Computed values

* ruthenium aluminide (RuAl) (Pm-3m, cubic), Ta_Ru center: r2SCAN (remark: not checked against measurements) relative formation energy of Ta (most stable site = 0) under extreme Ru-rich conditions, at which a native defect forms at no energy cost 3.00 eV, relative formation energy of Ta (most stable site = 0) under extreme Al-rich conditions, at which a native defect forms at no energy cost 1.10 eV, ΔE_f relative to the most stable Ta site (midpoint chemical potentials) 2.05 eV
* MoSi2 (I4/mmm), Ta on Mo's site: r2SCAN (remark: not checked against measurements) relative formation energy of Ta (most stable site = 0) under extreme Mo-rich conditions, at which a native defect forms at no energy cost 1.65 eV, relative formation energy of Ta (most stable site = 0) under extreme Si-rich conditions, at which a native defect forms at no energy cost 0.00 eV, ΔE_f relative to the most stable Ta site (midpoint chemical potentials) 0.00 eV
* TiSi2 (Fddd), Ta on Si's site, with a the shortest axis and c the longest: PBEsol (remark: not checked against measurements) relative formation energy of Ta (most stable site = 0) under extreme Ti-rich conditions, at which a native defect forms at no energy cost 0.52 eV, relative formation energy of Ta (most stable site = 0) under extreme Si-rich conditions, at which a native defect forms at no energy cost 5.81 eV, ΔE_f relative to the most stable Ta site (midpoint chemical potentials) 3.17 eV